Calculated properties

Zr2N (I41/amd), (001) surface, 4.8 Å film
functional: HSE06
remark: doubtful: it includes the strain energy of another functional's geometry
surface energy: 1.7 J/m2

NiV2Se4, slab cut parallel to the (010) plane, thickness ~8 Å, Te replacing the outermost Se atoms
functional: PBEsol
net magnetic moment: 0.2 μB/atom

cubic Y2PdAg (Fm-3m, no. 225), Pb on the Ag site, 12.5% Pb doping
functional: PBEsol
density of states within about 0.4 eV of the Fermi level: 0.691 states/eV per atom

rhombohedral Ga7P3As4 (R3m, no. 160), neutral missing Ga atom (site 5 of 7), supercell of 42 atoms
functional: HSE06
remark: doubtful: the moment doesn't fit the electron count, so bands are partly filled on this k-mesh
calculated widest gap near the Fermi level: 0.795 eV
calculated gap between filled and empty levels: 0.000 eV
net spin moment of the cell: 1.505 μB
largest spin moment on one atom: 0.370 μB

Ti3Te, (111) film, about 7 Å thick, with Zr for the outermost Ti
functional: PBEsol+DMFT
largest lasting moment of a d shell in the paramagnet: 0.294 μB
largest instantaneous moment of a d shell: 1.638 μB

TaRh, (001) film, about 11 Å thick ({0001} on the underlying hexagonal axes)
functional: mBEEF
work function: 4.5 eV

trigonal Ba3SrPt2O9 (P-3m1, no. 164), Ca on the Ba site (9-fold site), 1 in every 6 substituted
functional: BEEF-vdW
density of states within about 0.4 eV of the Fermi level: 0.677 states/eV per atom

rhombohedral MnS2 (R-3m, no. 166), nanosheet, 1L nanosheet
functional: HSE06
ionization energy: 6.0 eV